Within rVV10, As substituting for Te (site 4 of 4) in WMo3S4Te4 (Cm) (1 in 16) is found to have a calculated width of the largest electronic gap close to EF of 0.255 eV and a calculated gap between the highest occupied and lowest unoccupied levels of 0.000 eV. Within HSE06 hybrid DFT, a neutral vacant Au site (Va_Au) in Au₃VSe₄ (P4̄3m) (32-atom simulation cell) (remark: doubtful: the run may have ended in a false, metastable or unconverged electronic or spin state) is found to have a calculated width of the largest electronic gap close to EF of 1.118 eV and a calculated gap between the highest occupied and lowest unoccupied levels of 0.000 eV. P-site As (AsP) (site 4 of 5) in ordered Ga₀.₄Al₀.₆P₀.₅Sb₀.₅ (Cm) (dopant: As, 20%) was studied in HSE12s, where its calculated width of the largest electronic gap close to EF equals 0.688 eV and its calculated gap between the highest occupied and lowest unoccupied levels equals 0.688 eV. Within DD-r2SCANH, Nb-site vanadium in Li₂NbO₃ (C2/m) (substitution level 1/6) (remark: doubtful) is found to have a calculated width of the largest electronic gap close to EF of 2.361 eV.